First-principles data

- the gas-phase dissociation Co(CO)(NO)(NMe3)⁻ → Co(CO)(NO)⁻ + NMe3: ωB97M-V//ωB97X-D3(BJ) (remark: not checked against measurements; spin-contaminated) dissociation energy at 0 K 0.16 eV
- gas-phase dissociation NbF5(NMe3)⁺ (in loosely held pieces) → NbF4(NMe3) + F⁺: ωB97M-V//ωB97X-D3(BJ) (remark: not checked against measurements) dissociation energy at 0 K 13.98 eV
- the gas-phase dissociation Nb(iPr)Cl4⁻ → Nb(iPr)Cl3⁻ + Cl: ωB97M-V//ωB97X-D3(BJ) (remark: not checked against measurements) dissociation energy at 0 K 3.83 eV
- the gas-phase dissociation La(NH2)(OiPr)2⁻ → La(NH2)(OiPr) + OiPr⁻: ωB97M-V//ωB97X-D3(BJ) (remark: not checked against measurements) dissociation energy at 0 K 3.41 eV
- gas-phase dissociation MoO2H(iPr-amd)⁺ (rearranged) → MoO2H⁺ (rearranged) + iPr-amd, iPr-amd: N,N'-diisopropylacetamidinato: ωB97M-V//ωB97X-D3(BJ) (remark: not checked against measurements) dissociation energy at 0 K 6.22 eV
- the gas-phase dissociation Hf(NMe2)3(OiPr)⁺ → Hf(NMe2)2(OiPr) + NMe2⁺ (rearranged): ωB97M-V//ωB97X-D3(BJ) (remark: not checked against measurements) dissociation energy at 0 K 2.88 eV
- gas-phase dissociation Cu(dmae)2⁺ → Cu(dmae)⁺ + dmae, dmae: 2-dimethylaminoethoxo: ωB97M-V//ωB97X-D3(BJ) (remark: not checked against measurements) dissociation energy at 0 K 3.97 eV
- the gas-phase dissociation V(NtBu)Cl3⁻ → VCl3 + NtBu⁻: ωB97M-V//ωB97X-D3(BJ) (remark: not checked against measurements; the double hybrid and the other functionals disagree) dissociation energy at 0 K 6.23 eV
- gas-phase dissociation IrCp(vtms)(CO)⁺ → IrCp(vtms) + CO⁺, vtms: vinyltrimethylsilane: ωB97M-V//ωB97X-D3(BJ) (remark: not checked against measurements) dissociation energy at 0 K 9.41 eV
- gas-phase dissociation TeMePh⁻ (in loosely held pieces) → TeMe + Ph⁻: ωB97M-V//ωB97X-D3(BJ) (remark: not checked against measurements; the ion is at best metastable) dissociation energy at 0 K 1.51 eV
- gas-phase dissociation TeMe(OtBu)⁺ → TeMe + OtBu⁺ (rearranged): ωB97M-V//ωB97X-D3(BJ) (remark: not checked against measurements) dissociation energy at 0 K 0.51 eV
- gas-phase dissociation AsMe2(OtBu)⁻ → AsMe2⁻ + OtBu: ωB97M-V//ωB97X-D3(BJ) (remark: not checked against measurements; the ion is at best metastable) dissociation energy at 0 K 1.85 eV
- gas-phase dissociation Sb(SiMe3)Cl2⁻ → SbCl2⁻ + SiMe3: ωB97M-V//ωB97X-D3(BJ) (remark: not checked against measurements; a ground state's spin is unsure) dissociation energy at 0 K 2.50 eV
- fragmentation of gaseous SeH(NiPr$_{2}$)⁺ to Se(NiPr$_{2}$)⁺ and a neutral H atom: ωB97M-V//ωB97X-D3(BJ) (remark: not checked against measurements; the ion is at best metastable) dissociation energy at 0 K 2.70 eV
- gas-phase dissociation Cu(acac)(C2Me2)⁺ → Cu(C2Me2)⁺ + acac, C2Me2: 2-butyne, acac: acetylacetonato: ωB97M-V//ωB97X-D3(BJ) (remark: not checked against measurements; the double hybrid and the other functionals disagree) dissociation energy at 0 K 2.91 eV
- gas-phase dissociation CoF(iPr-amd)⁺ → CoF + iPr-amd⁺ (rearranged), iPr-amd: N,N'-diisopropylacetamidinato: ωB97M-V//ωB97X-D3(BJ) (remark: not checked against measurements; a ground state's spin is unsure; spin-contaminated) dissociation energy at 0 K 1.92 eV
- the gas-phase dissociation Ti(NHtBu)(OMe)3⁻ → Ti(OMe)3⁻ + NHtBu: ωB97M-V//ωB97X-D3(BJ) (remark: not checked against measurements) dissociation energy at 0 K 3.65 eV
- gas-phase dissociation FeCpMe(CO)2⁺ → FeCpMe(CO) + CO⁺: ωB97M-V//ωB97X-D3(BJ) (remark: not checked against measurements) dissociation energy at 0 K 8.08 eV
- the gas-phase dissociation CuF(dmap)⁺ → CuF + dmap⁺ (rearranged), dmap: 1-dimethylamino-2-propoxo: ωB97M-V//ωB97X-D3(BJ) (remark: not checked against measurements; a ground state's spin is unsure; the ion is at best metastable) dissociation energy at 0 K -0.92 eV
- gas-phase dissociation MoCl(NCMe)2⁻ → Mo(NCMe)2⁻ + Cl, NCMe: acetonitrile: ωB97M-V//ωB97X-D3(BJ) (remark: not checked against measurements; the ion may have a lower form) dissociation energy at 0 K 4.83 eV
- the gas-phase dissociation W(CO)5(PMe3)⁻ → W(CO)5⁻ + PMe3: ωB97M-V//ωB97X-D3(BJ) (remark: not checked against measurements; more diffuse functions might bind the anion more) dissociation energy at 0 K 0.20 eV